Calculated properties

Crystal & Symmetry & System & Method & Remark & Result \\
\hline
Ag7Al & Fm-3m & - & DFT-r2SCAN & - & computed band gap 0.00 eV \\
Os₄FeGa₅ & P4/mmm, #123 & +0.8% (110) biaxial strain & PET-OMat-S (machine-learned potential) & - & mean atomic volume 14.1 Å³ per atom \\
Y₄IrTe₃ & Cmmm, #65 & ordered, space group P2/m & DFT-PBEsol & - & mean atomic volume 27.4 Å³ per atom \\
NaLi₃Nb₄O₁₂ & Im-3m, #229 & - & DD-PBE0 & - & computed min. direct gap 3.028 eV \\
SbAs₃Se₆ & P2₁/m, #11 & -0.8% axial strain in the [100] direction & DFT (LDA) & - & computed min. direct gap 0.640 eV \\
Re₅Ni & P4/mmm, #123 & - & DFT-PBEsol & - & crystallographic density Dx 19.69 g/cc; average nearest-neighbor distance 2.660 Å; unit cell dimension a 2.716 Å; c-axis length 11.32 Å; mean distance d_avg of the 12 nearest atoms from the Re site 2.712 Å \\
CrRhNi2 & F222 & +1.2% biaxial strain in the (001) plane & PBEsol+DMFT & - & maximum dynamically screened moment of a d shell in the paramagnetic state 1.846 μB; largest instantaneous d-shell magnetic moment 2.754 μB; quasiparticle mass enhancement 2.578 \\
BaSb₃ & P2₁/c, #14 & - & r²SCAN+rVV10 & - & computed band gap 0.66 eV \\
CuPtCo₂O₄ & P2/m, #10 & - & TM & - & density of electronic states g(E) within roughly 0.2 eV on either side of the Fermi level 0.278 states/eV per atom \\
ordered GaSe₀.₅S₀.₅ & Cm, #8 & - & rev-vdW-DF2 & - & shear sound speed (polycrystalline) 1.947 km s⁻¹; Debye temperature (elastic) 225.1 K \\
Ga₆Al₂Se₅S₃ & P3m1, #156 & 2 GPa & CAM-B3LYP & - & computed min. direct gap 4.944 eV \\
Hf2Ni4ZnAl & P-3m1 & - & DFT-r2SCAN & - & density of electronic states g(E) within roughly 0.2 eV on either side of the Fermi level 0.629 states/eV per atom; Hill shear modulus 64.49 GPa; modulus of elasticity (Hill average) 171.5 GPa; C11 256.5 GPa; C12 134.1 GPa; C13 116.3 GPa \\
Au₈Zn₂Al & C2/m, #12 & - & mTASK & - & density of electronic states g(E) within roughly 0.4 eV on either side of the Fermi level 0.241 states/eV per atom \\
InNiGaF6 & P312 & - & DFT-PBEsol & without LO-TO splitting & maximum zone-center phonon frequency (no LO-TO splitting) 485 1/cm \\
Ti₄MoCu₃ & P4/mmm, #123 & - & PBEsol+DMFT & - & maximum dynamically screened moment of a d shell in the paramagnetic state 0.615 μB; largest instantaneous d-shell magnetic moment 1.750 μB; quasiparticle mass enhancement 1.449 \\
Li₄SnS₄ & I-42m, #121 & - & DFT-PBEsol & - & electron band mass 0.49 m_0 \\